First-principles data

Task: estimate the r²SCAN on HSE06 geometries result for the point defect Ag(Al) in AlN (charge +1, spin 3/2, about C3v symmetry, nucleus: N with 4 Al at 1.87 to 1.90 Å, 4.8 Å from the atom with the most spin, mean of 6 alike).
Answer: ¹⁴N NQCC -0.07 MHz and ∫(ρ↑ − ρ↓) dV over the atom's Voronoi cell 0.037 electrons

Q: What does r²SCAN on HSE06 geometries give for the (C(N)–H(i)) defect complex in h-BN (P63/mmc, hexagonal) (at the measured lattice, charge -1, spin 1/2, about C3v symmetry, nucleus: N with 3 B at 1.43 to 1.48 Å, 2.3 Å from the atom with the most spin, mean of 3 alike) (remark: this charge is never the stable one)?
A: The ¹⁴N NQCC is -0.39 MHz and the ∫(ρ↑ − ρ↓) dV over the atom's Voronoi cell is 0.016 electrons.

Q: What does hybrid DFT (HSE06) give for interstitial Pt in wurtzite GaN (P63mc) (charge +3, spin 1/2, about C1 symmetry, nucleus: N with 4 Ga at 1.96 to 2.03 Å and 1 Pt at 2.39 Å, 2.39 Å from the atom with the most spin) (remark: this charge is never the stable one; the sign means little, as η is near 1)?
A: The ¹⁴N NQCC is 1.35 MHz and the EFG asymmetry parameter η is 0.98.